{"formula": "Hf2ZnSi2As2", "sg": "P-4m2", "xc": "GGA-PBEsol", "volume [Å³/atom]": 18}
{"formula": "MgTe8", "sg": "P1", "xc": "r2SCAN+rVV10", "formation enthalpy [eV atom⁻¹]": -0.1}
{"formula": "Zr4Hf2RbAs3Te6", "sg": "C2/m", "xc": "r²SCAN", "net spin moment [μB/atom]": 0.0}
{"formula": "defect chalcopyrite zinc selenogallate", "xc": "r2SCAN+rVV10 with the gap of HSE06, with independent particles", "extinction coefficient κ of the film at a wavelength of 248 nm": 1.11, "refractive index n of the film at 248 nm": 3.23}